DFT results

Formula & Symmetry & Case & Functional & Remark & Formation energy from the elements [eV/atom] \\
\hline
MgSc₂Br₆ & C2/m & - & DFT-r2SCAN & doubtful: it includes the strain energy of another functional's geometry & -1.85 \\
Ca₂SnSiO₆ & C2/m & - & mBEEF & doubtful: it includes the strain energy of another functional's geometry & -2.65 \\
Ti₅Te₄ & I4/m & - & PET-OMat-S (machine-learned potential) & - & -0.69 \\
Zr2TaNb3N2 & Imma & - & r2SCAN+D3(BJ)-ATM & - & -0.96 \\
SrCaWO₅ & P1 & - & mBEEF & - & -2.92 \\
TiPtSi₂ & Pmn2₁ & - & PET-OMat-S (machine-learned potential) & - & -0.58 \\
Tl₂CdGeSe₄ & I4̄2m & - & DFT-HSE06 & - & -0.51 \\
GaAlSe3 & R3c & - & DFT-r2SCAN & doubtful: it includes the strain energy of another functional's geometry & -0.70 \\
Mg₃Ru₂PtSn₃ & P6̄2m & - & BEEF-vdW & doubtful: it includes the strain energy of another functional's geometry & -0.27 \\
CaPtSi & P2₁3 & - & DFT (LDA) & doubtful: it includes the strain energy of another functional's geometry & -1.00 \\
CaAg₂GeF₈ & Cmmm & - & DFT-HSE06 & - & -2.45 \\
Rb₂IrO₂F₄ & C2/m & - & DFT (LDA) & doubtful: it includes the strain energy of another functional's geometry & -2.14 \\
Pd₈Te & I4/mmm & - & DFT-HSE06 & doubtful: it includes the strain energy of another functional's geometry & -0.24 \\
MgFeIr₂ & Fm3̄m & - & DFT-r2SCAN & - & -0.28 \\
Lu₃InS₂O₄ & P1 & - & DFT-r2SCAN & - & -2.76 \\
Pb₂TiRuO₆ & Pm & - & SevenNet-0+D3(BJ) (machine-learned potential) & - & -1.66 \\
La3RhIn4 & Im-3m & - & SevenNet-l3i5 (machine-learned potential) & - & -0.27 \\
Pd2Co3NiSn8 & P1 & - & DFT-PBEsol & - & -0.29 \\
Na3LiWO5 & P-1 & - & GAM & doubtful: it includes the strain energy of another functional's geometry & -1.72 \\
BaIn2Te4 & P4/nbm & - & DFT-PBEsol & - & -0.75 \\
In₅GaP₂Sb₄ & Cm & - & SCAN & doubtful: it includes the strain energy of another functional's geometry & -0.18 \\
YB₂C₂ & I4/mcm & - & WC & doubtful: it includes the strain energy of another functional's geometry & -0.51 \\
Mg₃IrCu & Cmcm & - & PET-OMat-S (machine-learned potential) & - & -0.22 \\
Co₂Pt₃NiCuAu & P1̄ & - & DFT-HSE06 & doubtful: it includes the strain energy of another functional's geometry & -0.22 \\
V₂CoNi₂Si₄ & I4mm & - & DFT-PBEsol & - & -0.27 \\
LiSr₄Ta₂NbO₁₂ & I4/mmm & - & DFT-HSE06 & - & -3.01 \\
TiNiSnS₃ & P2₁/m & two-dimensional crystal, 1 layer thick & r2SCAN+rVV10 & - & -0.85 \\
DyIr₂Si₂ & I4/mmm & - & DFT-r2SCAN & - & -1.18 \\
MnRh₆In₅ & Cmmm & - & BEEF-vdW & doubtful: it includes the strain energy of another functional's geometry & -0.39 \\
Co₄In₃Sn₄Pb & Amm2 & - & vdW-DF-cx & doubtful: it includes the strain energy of another functional's geometry & 0.03 \\
Co3Pt2Al & P4/mmm & - & DFT-HSE06 & doubtful: it includes the strain energy of another functional's geometry & -0.34 \\
VH4O2Cl2 & C2/m & - & AM05 & not the ground state & -1.13 \\